compound, symmetry, functional, average volume per atom [Å³/atom]
Eu4BiI5, C2/m, r²SCAN+rVV10, 41.7
hexagonal SnSc3, #194, r²SCAN, 22.8